DFT results

Calculations on Hg₅Al₂ [I4/mmm] (P = 2.5 GPa) with DFT-PBEsol yield a reflectivity R(λ = 589 nm) of 88.22 %, an optical constant n at 589 nm of 1.233, a k at 589 nm of 6.074, an optical constant n at 193 nm of 0.428 and a k at 193 nm of 1.343.

With rMS-RPBEl, we obtain for VCr₂ [P2₁/m] (fixed VMo₂ cell) a reflectivity R(λ = 589 nm) of 61.73 %, an optical constant n at 589 nm of 4.375, a k at 589 nm of 4.104, an optical constant n at 193 nm of 0.765 and a k at 193 nm of 2.476.

With OFR2, we obtain for Ba₂Sc₂Sn₂O [I4/mmm] (fixed Ba₂Y₂Sn₂O cell) a reflectivity R(λ = 589 nm) of 40.06 %, an optical constant n at 589 nm of 3.078, a k at 589 nm of 1.977, an optical constant n at 193 nm of 1.036 and a k at 193 nm of 1.325.

Calculations on GaAs₅ [Cc] (P = 6 GPa) with SOGGA yield a reflectivity R(λ = 589 nm) of 73.63 %, an optical constant n at 589 nm of 3.030, a k at 589 nm of 5.451, an optical constant n at 193 nm of 0.908 and a k at 193 nm of 2.390.

Calculations on Pd₄AgAuSn₂ [P4/nmm] with DFT-r2SCAN (remark: doubtful: two programs disagree under PBEsol) yield a reflectivity R(λ = 589 nm) of 50.40 %, an optical constant n at 589 nm of 1.389 and an optical constant n at 193 nm of 1.554.

With B3PW91, we obtain for CaZnCdSeO6 [R3] a reflectivity R(λ = 589 nm) of 10.15 %, an optical constant n at 589 nm of 1.935, a k at 589 nm of 0.000, an optical constant n at 193 nm of 2.012 and a k at 193 nm of 0.369.

With r2SCAN-L, we obtain for Ni₂AgCu₂In [P6̄m2] a reflectivity R(λ = 589 nm) of 57.45 %, an optical constant n at 589 nm of 2.325, a k at 589 nm of 3.286, an optical constant n at 193 nm of 1.172 and a k at 193 nm of 1.861.

Calculations on ordered Ta₂Al₀.₅Ga₀.₅ [Cmmm] with DFT-PBEsol yield a reflectivity R(λ = 589 nm) of 53.61 %, an optical constant n at 589 nm of 3.654, an optical constant n at 193 nm of 1.752 and a k at 193 nm of 2.493.

Calculations on HfZr2Ni4As4 [Pm] with DFT-r2SCAN yield a reflectivity R(λ = 589 nm) of 50.90 %, an optical constant n at 589 nm of 3.607, a k at 589 nm of 2.856, an optical constant n at 193 nm of 2.051 and a k at 193 nm of 2.006.

Calculations on Sc₂FeC₂ [C2/m] with DFT-PBEsol yield a reflectivity R(λ = 589 nm) of 46.64 %, an optical constant n at 589 nm of 2.855, a k at 589 nm of 2.558, an optical constant n at 193 nm of 1.525 and a k at 193 nm of 1.792.

With DFT-PBEsol, we obtain for Au2Cu [Cmmm] a reflectivity R(λ = 589 nm) of 63.60 %, an optical constant n at 589 nm of 1.431, a k at 589 nm of 3.132, an optical constant n at 193 nm of 1.508 and a k at 193 nm of 1.532.

With DFT (LDA), we obtain for Au₉ZnGa₂ [P4/mmm] a reflectivity R(λ = 589 nm) of 63.68 %, an optical constant n at 589 nm of 1.626, a k at 589 nm of 3.318, an optical constant n at 193 nm of 1.623 and a k at 193 nm of 1.690.

Calculations on Ti₄FeRh [P4/mmm] with OFR2 yield a reflectivity R(λ = 589 nm) of 62.36 %, an optical constant n at 589 nm of 3.881, a k at 589 nm of 4.174, an optical constant n at 193 nm of 0.819 and a k at 193 nm of 2.386.

Calculations on Pt2NiAl3 [Ibam] with DFT-r2SCAN yield a reflectivity R(λ = 589 nm) of 65.14 %, an optical constant n at 589 nm of 2.681, a k at 589 nm of 4.148, an optical constant n at 193 nm of 1.266 and a k at 193 nm of 1.950.

With MS2, we obtain for Zr3Ru [Pm-3n] a reflectivity R(λ = 589 nm) of 67.25 %, an optical constant n at 589 nm of 3.710, a k at 589 nm of 4.810, an optical constant n at 193 nm of 1.373 and a k at 193 nm of 2.442.

With r2SCAN+D3(BJ), we obtain for AsP₃ [R3m] (-2.25% biaxial (0001) strain at constant perpendicular cell length) a reflectivity R(λ = 589 nm) of 37.12 %, an optical constant n at 589 nm of 3.866, a k at 589 nm of 0.956, an optical constant n at 193 nm of 1.567 and a k at 193 nm of 2.939.

With r2SCAN+rVV10, we obtain for In₂Al₂SbAs₃ [Cmmm] a reflectivity R(λ = 589 nm) of 51.63 %, an optical constant n at 589 nm of 4.928, an optical constant n at 193 nm of 1.083 and a k at 193 nm of 2.280.

With DFT-PBEsol, we obtain for Pb₂HgSnS₄ [Pmm2] a reflectivity R(λ = 589 nm) of 48.43 %, a k at 589 nm of 2.278, an optical constant n at 193 nm of 1.098 and a k at 193 nm of 1.701.

Calculations on VGe2 [I4/mmm] with DFT-PBEsol yield a reflectivity R(λ = 589 nm) of 55.47 %, an optical constant n at 589 nm of 4.785, an optical constant n at 193 nm of 1.239 and a k at 193 nm of 3.332.

With LAK, we obtain for Ga₄NP₃ [P3m1] (+2% [11̄00] uniaxial strain) a reflectivity R(λ = 589 nm) of 25.37 %, an optical constant n at 589 nm of 3.022, a k at 589 nm of 0.150, an optical constant n at 193 nm of 2.174 and a k at 193 nm of 2.747.

Calculations on MgZnSiAl₂ [I4mm] with DFT-PBEsol yield a reflectivity R(λ = 589 nm) of 67.79 %, an optical constant n at 589 nm of 5.193, a k at 589 nm of 5.112 and a k at 193 nm of 2.118.

With DFT-PBEsol, we obtain for CuSiNS [R3m] a reflectivity R(λ = 589 nm) of 41.30 %, an optical constant n at 589 nm of 3.296, a k at 589 nm of 2.001, an optical constant n at 193 nm of 1.372 and a k at 193 nm of 1.273.

With revTPSS, we obtain for Ta₃W₂Mo₃ [Pmmm] a reflectivity R(λ = 589 nm) of 55.78 %, an optical constant n at 589 nm of 3.390, a k at 589 nm of 3.375, an optical constant n at 193 nm of 1.055 and a k at 193 nm of 3.226.

Calculations on MoBO₄ [I4̄] with DFT-PBEsol yield a reflectivity R(λ = 589 nm) of 14.60 %, an optical constant n at 589 nm of 2.123, a k at 589 nm of 0.438, an optical constant n at 193 nm of 1.609 and a k at 193 nm of 1.306.